First-principles data

1. PbTlCsBr6 [P312, No. 149]: HSE calculated Eg (direct) 2.49 eV, calculated band gap with SOC 2.14 eV, calculated minimum direct band gap with spin-orbit coupling 2.41 eV
2. IrBaGe2 [Cmcm, No. 63]: r²SCAN imaginary dielectric function ε2 (interband only) at 3 eV 8.0, imaginary dielectric function ε2 (interband only) at 5 eV 7.4
3. RbLiPuO3 [P21/m]: r2SCAN+U closest Li–O contact distance 1.90 angstrom, closest Pu–O contact distance 2.13 angstrom, closest Rb–O contact distance 2.98 angstrom
4. InOF [P4_12_12, No. 92]: r2SCAN shifted to the HSE06 gap ordinary refractive index at 589 nm 1.76, refractive index along the c axis at 589 nm 1.83